{"compound": "Cu(hfac)(cod) adsorbed on Al-terminated θ-CuAl2(001) precovered with 3.8 C2H5 per nm²", "system": "1.83 nm² cell, cod: 1,5-cyclooctadiene, hfac: hexafluoroacetylacetonate", "method": "RPBE//rev-vdW-DF2", "remark": "the same calculation in rev-vdW-DF2 missed its lab check on clean surfaces; the layer rearranges into a higher form than its reference, and a lower one may exist; an adsorbed state may be short-lived; it may split as it lands", "adsorption energy (negative if bound) [eV]": 1.27}
{"compound": "interstitial H near the interfaces of ZrO2 over SiO2 on Si(001)", "system": "0.7 Å into the amorphous SiO2 from interface 2, the first interface of SiO2 with ZrO2, bonded to 1 O at charge +1, bonded to 2 Zr at charge -1", "method": "r²SCAN", "remark": "one site in one model; one charge is only metastable; the H stays a proton, with its electrons on the stack's own atoms; its depth differs with its charge; the same calculation in HSE06 missed its lab check", "transition level above valence band of Si (0/-1) [eV]": -0.41}
{"compound": "wurtzite GaN", "space_group": "P63mc", "system": "Zn_Ga–V_Ga center, charge -1, spin 3/2, about C1 symmetry, nucleus: Ga with 4 N at 1.90 to 1.96 Å, 1.9 Å from the atom with the most spin", "method": "HSE06", "quadrupole coupling eQVzz/h of ⁶⁹Ga [MHz]": -11.3, "field-gradient asymmetry η": 0.81, "net spin on the atom (in its Voronoi cell) [electrons]": -0.002, "net s spin on the atom (in its PAW sphere) [electrons]": -0.006, "net p spin on the atom (in its PAW sphere) [electrons]": -0.010, "net d spin on the atom (in its PAW sphere) [electrons]": 0.011}
{"compound": "WC-type TaN", "system": "S_N–V_N center, in the lowest form on its migration path", "method": "RPBE", "remark": "a rival form or path lies close; not checked against measurements", "lowest principal value of the elastic dipole (positive if it expands the crystal) [eV]": 18.7, "middle principal value of the elastic dipole (positive if it expands the crystal) [eV]": 19.2, "highest principal value of the elastic dipole (positive if it expands the crystal) [eV]": 19.2}
{"compound": "Si on Ga's site with added H near the interface of SiO2 on the polar faces of GaN", "system": "3.3 Å into the GaN from interface 1, the Ga face, (0001), of GaN against SiO2", "method": "r²SCAN", "remark": "one site in one model; not checked against measurements", "binding energy (positive if bound) relative to interstitial H 4.8 Å into the GaN (Fermi level at the VBM of GaN) [eV]": 0.28, "binding energy (positive if bound) relative to interstitial H 4.8 Å into the GaN (Fermi level at mid-gap of GaN) [eV]": 0.28, "binding energy (positive if bound) relative to interstitial H 4.8 Å into the GaN (Fermi level at the CBM of GaN) [eV]": 0.93}
{"compound": "2H-AlN", "system": "Fe_Al center, charge -1, spin 2, about Cs symmetry, nucleus: Al with 4 N at 1.84 to 1.91 Å, 3.09 Å from the atom with the most spin", "method": "PBEsol on HSE06 geometries", "remark": "not a gapped ground state in this method", "quadrupole coupling eQVzz/h of ²⁷Al [MHz]": -4.16, "net spin on the atom (in its Voronoi cell) [electrons]": 0.007}
{"compound": "clean Pt(111) single-crystal surface", "system": "ordered monolayer of the alkyne C10H18 (R-C≡CH → RCC* + ½ H2, R = octyl), 5 molecules per nm², 1 per cell", "method": "rev-vdW-DF2", "remark": "this kind of calculation missed its lab check", "monolayer thickness (from the uncoated surface's top atom to the molecules', not counting H) [Å]": 10.3}
{"compound": "reaction HI* + O* → OH* + I* on Al/Cu-terminated η2-CuAl(001) (axes b < c < a)", "method": "RPBE//rev-vdW-DF2", "remark": "not checked against measurements", "reaction energy (each species adsorbed separately) [eV]": -1.69}